formula, space group, method, B_0 [GPa]
AgTaTe3, No. 63, PET-OMat-S (machine-learned potential), 49